Formula & System & Functional & Remark & 298 K enthalpy referenced to the isolated reactants [kJ/mol] \\
\hline
the reactant complex of the gas-phase protolysis Pt(CH3)2(cod) + H2O2 → Pt(CH3)(OOH)(cod) + CH4 & singlet; cod: 1,5-cyclooctadiene & r2SCAN-D4//ωB97X-D3(BJ) & not checked against measurements & -32.7 \\
initial complex formed between ReCl$_{5}$ and HCOOH in the gas phase before protolytic cleavage to Re(HCOO)Cl$_{4}$ and HCl & spin multiplicity 3 & PBE0-D3(BJ)//ωB97X-D3(BJ) (ωB97X-V for some structures) & not checked against measurements; strong spin-orbit coupling is left out & -71.8 \\
product complex of the gas-phase protonolysis Ti(N(CH$_{3}$)$_{2}$)4 + H$_{2}$O$_{2}$ → Ti(N(CH$_{3}$)$_{2}$)3(OOH) + HN(CH$_{3}$)$_{2}$ & spin singlet & PW6B95-D3(BJ)//ωB97X-D3(BJ) & not checked against measurements & -128.0 \\
intermediate of the gas-phase ligand exchange Rh(CH2CHCH2)3 + Al(N(CH3)2)3 → Rh(CH2CHCH2)2(N(CH3)2) + Al(CH2CHCH2)(N(CH3)2)2 & spin multiplicity 1, containing both the breaking and the forming bonds & ωB97M-V//ωB97X-D3(BJ) & not checked against measurements & -40.4 \\
the product complex of the gas-phase ligand exchange InF3 + SiCl(CH3)3 → InClF2 + SiF(CH3)3 & singlet & r2SCAN-D4//ωB97X-D3(BJ) & not checked against measurements & -178.9 \\
product complex of the gas-phase protolysis Ir(EtCp)(CO)2 + N2H4 → Ir(NH2NH)(CO)2 + EtCpH & singlet; EtCpH: 1-ethylcyclopentadiene & r2SCAN-D4//ωB97X-D3(BJ) & not checked against measurements & 35.6 \\
reactant complex of the gas-phase abstraction Sc(acac)3 + OH → Sc(CH3C(O)CHC(CH2)O)(acac)2 + H2O & doublet; acac: acetylacetonate & PBE0-D3(BJ)//ωB97X-D3(BJ) & not checked against measurements & -43.4 \\
the reactant complex of the gas-phase protolysis Ta(CH3)3(OH)Cl + H2O → Ta(CH3)3(OH)2 + HCl & singlet & r2SCAN-D4//ωB97X-D3(BJ) & not checked against measurements & -22.8 \\
pre-reactive complex for gas-phase ligand exchange between Ga(C$_{2}$H$_{5}$)$_{2}$(CH$_{3}$) and Al(CH$_{3}$)$_{3}$ to form Ga(C$_{2}$H$_{5}$)(CH$_{3}$)$_{2}$ and Al(C$_{2}$H$_{5}$)(CH$_{3}$)$_{2}$ & spin singlet & PW6B95-D3(BJ)//ωB97X-D3(BJ) & not checked against measurements & -65.8 \\
reaction intermediate of ZrF$_{4}$ + BCl$_{3}$ → ZrClF$_{3}$ + BCl$_{2}$F (ligand exchange, gas phase) & spin multiplicity 1, containing both the breaking and the forming bonds & PW6B95-D3(BJ)//ωB97X-D3(BJ) & not checked against measurements & -48.3 \\
product complex of the gas-phase oxygen transfer Ru(cymene) + N2O → RuO(cymene) + N2 & triplet; cymene: p-cymene & PW6B95-D3(BJ)//ωB97X-D3(BJ) (ωB97X-V for some structures) & not checked against measurements & -299.3 \\
reactant complex of the gas-phase protolysis AlH(CH3)2 + (CH3)2NNH2 → AlH(CH3N(CH3)NH)(CH3) + CH4 & spin singlet & r2SCAN-D4//ωB97X-D3(BJ) & not checked against measurements & -122.2 \\
reactant complex of the gas-phase ligand exchange Rh(C2H4)2(acac) + AlCl3 → Rh(C2H4)2Cl + Al(acac)Cl2 & singlet; acac: acetylacetonate & PW6B95-D3(BJ)//ωB97X-D3(BJ) & not checked against measurements & -137.0 \\
initial complex formed between MoCl$_{4}$ and PH$_{3}$ in the gas phase before protolytic cleavage to Mo(PH$_{2}$)Cl$_{3}$ and HCl & spin multiplicity 3 & ωB97M-V//ωB97X-D3(BJ) & not checked against measurements & -62.9 \\
reactant complex of the gas-phase ligand exchange Sb(N(CH3)2)3 + AlH3 → SbH(N(CH3)2)2 + AlH2(N(CH3)2) & spin singlet & ωB97M-V//ωB97X-D3(BJ) & not checked against measurements & -137.2 \\
product complex of the gas-phase reaction Hf(CH3O)(MeCp)2(CH3) + Si(NH2)4 → Hf(CH3O)(MeCp)(CH3)(NH2) + Si(NH2)3(cyclo[C(CH3)CHCHCHCH]) & singlet; second reactant: a molecular model of an amino group; surface modeled: silicon nitride & PBE0-D3(BJ)//ωB97X-D3(BJ) & not checked against measurements & 50.1 \\
exit-channel complex of the gas-phase SiH$_{3}$N(CH$_{3}$)$_{2}$ + O → SiH$_{3}$N(CH$_{2}$)(CH$_{3}$) + OH abstraction & spin multiplicity 3 & ωB97M-V//ωB97X-D3(BJ) & not checked against measurements & -66.4 \\
the reactant complex of the gas-phase reaction Ru(C2H5)Cp(CO)2 + Si(NH2)(OSiH3)3 → Ru(NH2)Cp(CO)2 + Si(OSiH3)3(CH2CH3) & singlet; second reactant: a molecular model of an amino group on oxide; surface modeled: silicon oxynitride & r2SCAN-D4//ωB97X-D3(BJ) & not checked against measurements & -24.3 \\
pre-reactive complex for gas-phase ligand exchange between WH$_{3}$F$_{3}$ and BH$_{3}$ to form WH$_{4}$F$_{2}$ and BH$_{2}$F & spin singlet & ωB97M-V//ωB97X-D3(BJ) & not checked against measurements & -91.8 \\
reactant complex of the gas-phase abstraction MoH2(EtCp)2 + OH → MoH2(cyclo[C(CHCH3)CHCHCHCH])(EtCp) + H2O & doublet state & ωB97M-V//ωB97X-D3(BJ) & not checked against measurements & -137.2 \\
pre-reaction complex of the gas-phase protolysis Al(CH$_{3}$)$_{2}$Cl + (CH$_{3}$)$_{3}$CNH$_{2}$ → Al((CH$_{3}$)$_{3}$CNH)(CH$_{3}$)Cl + CH$_{4}$ & spin singlet & PBE0-D3(BJ)//ωB97X-D3(BJ) & not checked against measurements & -130.1 \\
pre-reactive complex for gas-phase ligand exchange between WH(CH$_{3}$)$_{5}$ and BH$_{3}$ to form WH$_{2}$(CH$_{3}$)$_{4}$ and BH$_{2}$CH$_{3}$ & spin singlet & ωB97M-V//ωB97X-D3(BJ) & not checked against measurements & -116.4 \\
the product complex of the gas-phase ligand exchange Co(Me-amd)2 + Zn(C2H5)2 → Co(Me-amd)(C2H5) + Zn(Me-amd)(C2H5) & quartet; Me-amd: N,N'-dimethylacetamidinate & PW6B95-D3(BJ)//ωB97X-D3(BJ) & not checked against measurements & -75.2 \\
the reactant complex of the gas-phase abstraction Ta(CH3O)5 + NH2 → Ta(CH3O)4(HCHO) + NH3 & doublet & PBE0-D3(BJ)//ωB97X-D3(BJ) & not checked against measurements & -56.5 \\
product complex of the gas-phase ligand exchange MoF$_{5}$ + Al(N(CH$_{3}$)$_{2}$)3 → Mo(N(CH$_{3}$)$_{2}$)F$_{4}$ + Al(N(CH$_{3}$)$_{2}$)2F & doublet state & PBE0-D3(BJ)//ωB97X-D3(BJ) & not checked against measurements & -323.0 \\
reactant complex of the gas-phase reaction Hf(CH3O)(MeCp)2(CH3) + Si(O)(OSiH3)2 → Hf(OSi(OCH3)(OSiH3)2)(MeCp)2(CH3) & singlet; second reactant: a molecular model of a silanone, which is an Si=O; surface modeled: silica & ωB97M-V//ωB97X-D3(BJ) & not checked against measurements & -194.7 \\
reactant complex of the protolysis reaction NiCl$_{2}$ + CH$_{3}$C(O)OH → Ni(CH$_{3}$C(O)O)Cl + HCl in the gas phase & spin multiplicity 3 & r2SCAN-D4//ωB97X-D3(BJ) & not checked against measurements & -110.0 \\
product complex for the gas-phase protonolysis reaction MoHCl$_{3}$ + H$_{2}$ → MoH$_{2}$Cl$_{2}$ + HCl & spin multiplicity 3 & PBE0-D3(BJ)//ωB97X-D3(BJ) & not checked against measurements & 105.6 \\
the reactant complex of the gas-phase protolysis NiCl2 + HBr → NiBrCl + HCl & triplet & PW6B95-D3(BJ)//ωB97X-D3(BJ) & not checked against measurements & -37.1 \\
product complex of the gas-phase abstraction Ir(Me-amd)(CO)2 + O → Ir(CH3NC(CH2)NCH3)(CO)2 + OH & triplet; Me-amd: N,N'-dimethylacetamidinate & PBE0-D3(BJ)//ωB97X-D3(BJ) & not checked against measurements & -140.8 \\
the reactant complex of the gas-phase addition Nb((CH3)3CN)(N(CH3)2)3 + N2H4 → Nb((CH3)3CNH)(N(CH3)2)3(NH2NH) & singlet & r2SCAN-D4//ωB97X-D3(BJ) & not checked against measurements & -38.3 \\
product complex for the gas-phase ligand-exchange reaction Pt(CH$_{2}$CHCH$_{2}$)$_{2}$ + SiCl(CH$_{3}$)$_{3}$ → Pt(CH$_{2}$CHCH$_{2}$)Cl + Si(CH$_{2}$CHCH$_{2}$)(CH$_{3}$)$_{3}$ & spin singlet & r2SCAN-D4//ωB97X-D3(BJ) & not checked against measurements & -12.3 \\